DFT results

Formula & Space group & System & Functional & Surface energy σ [J/m^2] \\
\hline
ThPt2 & I4/mmm & (100) surface, 8.3 Å film & DFT-r2SCAN & 1.7 \\